{"formula": "Li3SbTe3", "sg": "R3m", "xc": "HSE06 hybrid DFT", "calculated band gap [eV]": 1.81}
{"formula": "iridium trifluoride", "sg": "R-3c", "xc": "r2SCAN meta-GGA", "calculated band gap [eV]": 1.63}
{"formula": "RaZnPF", "sg": "P4/nmm", "xc": "r2SCAN meta-GGA", "calculated band gap [eV]": 0.60}
{"formula": "γ-ammonium bromide", "xc": "HSE06 hybrid DFT", "calculated band gap [eV]": 5.57}
{"formula": "ordered Cs0.5Li0.5N3", "sg": "I-42d", "xc": "G0W0 with spin-orbit coupling", "calculated band gap [eV]": 8.19}
{"formula": "O3-NaScO2", "sg": "R-3m", "xc": "HSE06 hybrid DFT", "calculated band gap [eV]": 5.86}
{"formula": "1T-TiSeS", "sg": "P3m1", "xc": "vdW-DF3-opt2", "calculated band gap [eV]": 0.00}
{"formula": "In3AsTe2Br2", "sg": "P3m1", "xc": "HSE06 hybrid DFT", "calculated band gap [eV]": 1.66}
{"formula": "NaMoO3(OH)·H2O", "sg": "P2_1", "xc": "HSE06 hybrid DFT", "calculated band gap [eV]": 3.73}
{"formula": "Hf3Rh3Ge2Si", "sg": "P-62m", "xc": "r2SCAN meta-GGA", "calculated band gap [eV]": 0.00}
{"formula": "SbAsTe2I2", "sg": "P3m1", "xc": "r2SCAN+rVV10", "calculated band gap [eV]": 0.82}
{"formula": "ordered K0.5Na0.5Br", "sg": "R-3m", "xc": "HSE06 hybrid DFT", "calculated band gap [eV]": 5.53}
{"formula": "In2TeSeCl2", "sg": "Cm", "xc": "HSE06 hybrid DFT", "calculated band gap [eV]": 2.27}
{"formula": "Sr2Y5As5", "sg": "I4/mmm", "xc": "r2SCAN+rVV10", "calculated band gap [eV]": 0.00}
{"formula": "LaIrI", "sg": "P-3m1", "xc": "r2SCAN+rVV10", "calculated band gap [eV]": 0.00}
{"formula": "CsLiCd2Bi2", "sg": "P-3m1", "xc": "r2SCAN meta-GGA", "calculated band gap [eV]": 0.00}